Calculated properties

Task: estimate the DD-PBE0 on HSE06 geometries result for the (P_{N}–N_{i}) defect complex in hexagonal GaN (charge 0, spin 1/2, about Cs symmetry, nucleus: P with 1 N at 1.61 Å and 4 Ga at 2.17 to 2.67 Å, part of the defect and with the most spin) (remark: the isotropic part lacks core polarization).
Answer: ³¹P isotropic hyperfine interaction a_iso 127 MHz and ³¹P anisotropic hyperfine coupling constant b (A∥ = a + 2b) 218 MHz

Task: estimate the B2GP-PLYP-D3(BJ)//ωB97X-D3(BJ) result for the gas-phase dissociative ionization e⁻ + V(OH)(OEt)3 → V(OEt)3⁺ + OH + 2 e⁻ (remark: not checked against measurements).
Answer: thermodynamic threshold energy at 0 K 10.17 eV